formula & space group & system & method & remark & highest phonon wavenumber at q = 0 (without LO–TO splitting) [1/cm] \\
\hline
CoSnCl5F & #1 & at 0.5 GPa & DFT-PBEsol & without LO-TO splitting & 388 \\